Simulation summary

1. tetragonal V8Au [I4/mmm], (110) surface plane, d_slab = 6.3 Å: vdW-DF3-opt1 (remark: doubtful: it includes the strain energy of another functional's geometry) surface energy 3.33 J/m2
2. tetragonal Mn2ZrGe2 [I4/mmm], (100) surface plane, d_slab = 7.5 Å: DFT-PBEsol surface energy 2.23 J/m2
3. monoclinic Ti4CO5 [C2/m], (100) surface plane, d_slab = 6.1 Å: hybrid DFT (HSE06) (remark: doubtful: it includes the strain energy of another functional's geometry) surface energy 0.70 J/m2
4. orthorhombic ZrCuGe [Pnma], (001) surface plane, d_slab = 11.0 Å: DFT-PBEsol surface energy 2.28 J/m2
5. trigonal CsKNaP [P-3m1], (10-10) surface plane, d_slab = 4.5 Å: hybrid DFT (HSE06) surface energy 0.27 J/m2
6. cubic ScZrPtPd [F-43m], (110) surface plane, d_slab = 7.0 Å: WC (remark: doubtful: it includes the strain energy of another functional's geometry) surface energy 1.51 J/m2
7. trigonal CaAg2Se2 [P-3m1], (11-20) surface plane, d_slab = 6.4 Å: r2SCAN+D4 (remark: doubtful: it includes the strain energy of another functional's geometry) surface energy 0.72 J/m2
8. cubic RuPdZnGa [F-43m], (110) surface plane, d_slab = 4.2 Å: PET-MAD-S 1.6 (machine-learned potential) surface energy 1.71 J/m2
9. tetragonal Ta4FeRh [P4/mcc], (101) surface plane, d_slab = 5.9 Å: DFT (r2SCAN) surface energy 2.80 J/m2
10. trigonal BaRhO6I [P312], (11-20) surface plane, d_slab = 7.9 Å: DFT (r2SCAN) surface energy 1.06 J/m2
11. monoclinic ScZr5N6 [C2/m], (010) surface plane, d_slab = 4.8 Å: DFT (r2SCAN) surface energy 3.14 J/m2
12. orthorhombic HfZr2 [Cmcm], (001) surface plane, d_slab = 7.6 Å: GAM (remark: doubtful: it includes the strain energy of another functional's geometry) surface energy 2.14 J/m2
13. tetragonal GaBi2 [I4/mmm], (110) surface plane, d_slab = 13.2 Å: r2SCAN+SOC (remark: doubtful: it includes the strain energy of another functional's geometry) surface energy 0.29 J/m2
14. monoclinic HfV2O6 [C2/m], (110) surface plane, d_slab = 12.9 Å: HISS (remark: doubtful: it includes the strain energy of another functional's geometry) surface energy 1.04 J/m2
15. Ti4GaSn [P-6m2], (11-20) surface, 6.9 Å film: PET-OMAD-S (machine-learned potential) surface energy 1.66 J/m2
16. tetragonal Hf5Ru4In [P4/mmm], (110) surface plane, d_slab = 9.0 Å: HISS (remark: doubtful: it includes the strain energy of another functional's geometry) surface energy 2.36 J/m2
17. rhombohedral Mg4RhPd2Au [R-3m], (11-20) surface plane, d_slab = 6.7 Å: DFT-PBEsol surface energy 1.28 J/m2
18. trigonal Cs2ThI6 [P-3m1], (0001) surface plane, d_slab = 13.7 Å: MACE-MPA-0 (machine-learned potential) surface energy 0.03 J/m2
19. monoclinic Mg4Co [C2/c], (001) surface plane, d_slab = 3.9 Å: rMS-RPBEl (remark: doubtful: it includes the strain energy of another functional's geometry) surface energy 0.88 J/m2
20. tetragonal Zr6PdIn [I4/mmm], (100) surface plane, d_slab = 11.0 Å: DFT (r2SCAN) surface energy 1.60 J/m2
21. hexagonal Zr2Ga [P6_3/mmc], (10-10) surface plane, d_slab = 16.7 Å: hybrid DFT (HSE06) (remark: doubtful: it includes the strain energy of another functional's geometry) surface energy 2.12 J/m2
22. tetragonal ScAuAg [P4/mmm], (110) surface plane, d_slab = 9.9 Å: DFT-PBEsol surface energy 1.26 J/m2
23. hexagonal Sc2TiZn6 [P6/mmm], (10-10) surface plane, d_slab = 12.8 Å: PET-OMat-S (machine-learned potential) surface energy 1.35 J/m2
24. hexagonal NbCo [P6_3/mmc], (10-10) surface plane, d_slab = 4.3 Å: BEEF-vdW (remark: doubtful: it includes the strain energy of another functional's geometry) surface energy 2.74 J/m2
25. HfTi2N [Cmmm], (100) surface, 4.6 Å film: MACE-MPA-0 (machine-learned potential) surface energy 1.58 J/m2
26. tetragonal LaInO [P4/nmm], (100) surface plane, d_slab = 10.1 Å: BLYP (remark: doubtful: it includes the strain energy of another functional's geometry) surface energy 0.51 J/m2
27. PtSeTe [P21/m], (010) surface, 3.9 Å film: AM05 (remark: doubtful: it includes the strain energy of another functional's geometry) surface energy 0.72 J/m2
28. orthorhombic MgTe2 (magnesium ditelluride) [Pnnm], (010) surface plane, d_slab = 10.6 Å: hybrid DFT (HSE06) surface energy 0.29 J/m2
29. Ba5SSe4 [Immm], (100) surface, 6.9 Å film: GAM (remark: doubtful: it includes the strain energy of another functional's geometry) surface energy 0.66 J/m2
30. monoclinic ZrTi4Ir [C2/m], (010) surface plane, d_slab = 6.7 Å: DFT (r2SCAN) surface energy 1.98 J/m2
31. Cs2SnCl2At2 [I4/mmm], (100) surface, 13.9 Å film: DFT (r2SCAN) surface energy 0.15 J/m2
32. triclinic Zn3Sb2 (trizinc diantimonide) [P-1], (100) surface plane, d_slab = 4.2 Å: WC (remark: doubtful: it includes the strain energy of another functional's geometry) surface energy 0.45 J/m2